At the HSE06@PBE level, a 2D slab of BiSbTe$_{3}$ (180°-twisted bilayer, Te-on-Te stacking) (remark: doubtful) shows an ionisation energy of 5.11 eV. At the MACE-MPA-0 (machine-learned potential) level, InSc2AlO6 [R3] shows an elastic stiffness coefficient c$_{44}$ of 80.45 GPa, an ω$_{max}$(Γ) of the simulation cell of 634.0 cm-1, a polycrystalline Poisson's ratio ν (Hill average) of 0.296, a polycrystalline longitudinal sound velocity of 7.713 km s⁻¹, a transverse elastic wave velocity in the polycrystal of 4.153 km s⁻¹ and a Debye temperature from elastic wave velocities of 613.5 K.